Computed values

With RPBE, we obtain for diffusion of the pair of substitutional Cl and a vacancy on Sc sites along the Σ5 (210)[001] symmetric tilt grain boundary in L12 Al3Sc (remark: not checked against measurements) a segregation energy relative to the same defect in bulk Al3Sc (negative = favourable) of -1.53 eV.